DFT results

* Ag2RhF6 in P2_1/c, #14: r2SCAN meta-GGA electrons per atom (filled shells, Ag 4d) 9.8, band centre from the Fermi level (filled shells, Ag 4d) -1.28 eV, electrons per atom (filled shells, Rh 4d) 6.8, band centre from the Fermi level (filled shells, Rh 4d) -2.81 eV, electrons per atom (filled shells, F 2p) 5.6, band centre from the Fermi level (filled shells, F 2p) -4.39 eV
* LaScRuO6 in P312, #149: r2SCAN meta-GGA electrons per atom (filled shells, La 5d) 1.0, band centre from the Fermi level (filled shells, La 5d) -3.18 eV, electrons per atom (filled shells, La 4f) 0.2, band centre from the Fermi level (filled shells, La 4f) -2.20 eV, electrons per atom (filled shells, Sc 3d) 1.2, band centre from the Fermi level (filled shells, Sc 3d) -3.10 eV
* ZrNbAg2Ge4 in P4mm: r2SCAN meta-GGA electrons per atom (filled shells, Ge 4s) 1.4, band centre from the Fermi level (filled shells, Ge 4s) -8.88 eV, electrons per atom (filled shells, Ge 4p) 2.8, band centre from the Fermi level (filled shells, Ge 4p) -3.41 eV
* NH4VO3 in Pbcm, #57: r2SCAN+rVV10 electrons per atom (filled shells, O 2p) 4.8, band centre from the valence band top (filled shells, O 2p) -1.81 eV
* Ce2Ni5Zn2 in R-3m: r2SCAN meta-GGA electrons per atom (filled shells, Zn 3d) 9.9, band centre from the Fermi level (filled shells, Zn 3d) -7.54 eV
* Zn7V3O12(SO4)(OH)3 in P6_3mc, #186: r2SCAN meta-GGA electrons per atom (filled shells, Zn 3d) 9.9, band centre from the valence band top (filled shells, Zn 3d) -4.24 eV, electrons per atom (filled shells, V 3d) 2.9, band centre from the valence band top (filled shells, V 3d) -3.34 eV, electrons per atom (filled shells, H 1s) 0.3, band centre from the valence band top (filled shells, H 1s) -5.65 eV
* Pd3Au3Al2 in P-62m, #189: r2SCAN meta-GGA electrons per atom (filled shells, Pd 4d) 9.4, band centre from the Fermi level (filled shells, Pd 4d) -3.31 eV, electrons per atom (filled shells, Au 5d) 9.7, band centre from the Fermi level (filled shells, Au 5d) -4.46 eV, electrons per atom (filled shells, Al 3p) 2.2, band centre from the Fermi level (filled shells, Al 3p) -4.24 eV
* ZrPdAu2 in Pmmn, #59: r2SCAN meta-GGA electrons per atom (filled shells, Zr 4d) 3.0, band centre from the Fermi level (filled shells, Zr 4d) -3.03 eV, electrons per atom (filled shells, Pd 4d) 9.3, band centre from the Fermi level (filled shells, Pd 4d) -3.19 eV, electrons per atom (filled shells, Au 5d) 9.6, band centre from the Fermi level (filled shells, Au 5d) -5.07 eV
* BaGa4Sn12 in Im-3, #204: r2SCAN meta-GGA electrons per atom (filled shells, Ba 5p) 6.0, band centre from the Fermi level (filled shells, Ba 5p) -14.34 eV, electrons per atom (filled shells, Ga 4s) 1.2, band centre from the Fermi level (filled shells, Ga 4s) -6.67 eV, electrons per atom (filled shells, Ga 4p) 2.3, band centre from the Fermi level (filled shells, Ga 4p) -3.80 eV
* RbCu(SeO4)2 in C2/m, #12: r2SCAN meta-GGA electrons per atom (filled shells, Rb 4p) 6.0, band centre from the valence band top (filled shells, Rb 4p) -7.61 eV, electrons per atom (filled shells, Cu 3d) 9.0, band centre from the valence band top (filled shells, Cu 3d) -2.71 eV, electrons per atom (filled shells, Se 4p) 1.4, band centre from the valence band top (filled shells, Se 4p) -5.31 eV
* chlorothionite K2Cu(SO4)Cl2: r2SCAN+U electrons per atom (filled shells, Cl 3p) 5.6, band centre from the valence band top (filled shells, Cl 3p) -1.47 eV, electrons per atom (filled shells, O 2p) 4.9, band centre from the valence band top (filled shells, O 2p) -3.13 eV
* CuTeF6 in Cc, #9: r2SCAN+U electrons per atom (filled shells, Cu 3d) 9.1, band centre from the valence band top (filled shells, Cu 3d) -3.13 eV, electrons per atom (filled shells, Te 5s) 1.6, band centre from the valence band top (filled shells, Te 5s) -7.91 eV, electrons per atom (filled shells, Te 5p) 1.4, band centre from the valence band top (filled shells, Te 5p) -5.38 eV